RbKZnS [F-43m] by r²SCAN -> electron band mass 0.44 m₀